Simulation summary

compound, symmetry, system, theory, remark, result
Sc2RuZn4, P4/nmm, -, vdW-DF2, -, N(E) within ~0.4 eV of EF 0.425 states/eV per atom
Hf2Fe3Sn, P63/mmc, -, r2SCAN, -, calculated band gap 0.0 eV
ordered Ga0.5Al2.5N2P, Cm, "neutral Al-on-P antisite defect (Al_P) (site 2 of 2), 24-atom cell, μi = μi(pure element)", BLYP, doubtful: it includes the strain energy of another functional's geometry, energy of formation 4.0 eV
V2TaNb2C5, C2/m, "(100)-oriented surface, film 13.3 angstroms in thickness", HSE06, -, WF 4.1 eV